First-principles data

At the r2SCAN meta-GGA level, Cd3STe2 (P3m1) shows a ρ_calc of 5.44 g cm⁻³, a decomposition energy ΔEd (compound minus competing phases) of 46 meV per atom and an atomization energy per atom of 2.39 eV per atom.